- pristine ruthenium (0001) substrate, Si atom (bonded to 2 C and 2 Cl) of intact adsorbed SiMe2Cl2, surface concentration Γ = 0.99 nm⁻²: r²SCAN+rVV10 (remark: at best metastable, as a reacted form is lower) length of the shortest silicon–carbon bond 1.84 Å, length of the longest silicon–carbon bond 1.85 Å, d(Si–Cl) 2.09 Å, z coordinate relative to the highest non-hydrogen atom of the slab without adsorbate 3.6 Å
- clean hexagonal 4H-SiC(11-20), surface Si atom (bonded to 3 C, and to C of the adsorbate; level with the adsorbate-free surface's top heavy atom) beside intact adsorbed pyridine, surface concentration Γ = 0.93 nm⁻²: r²SCAN+rVV10 length of the shortest silicon–carbon bond 1.82 Å, length of the longest silicon–carbon bond 1.90 Å, Si–C bond length to the adsorbate 1.92 Å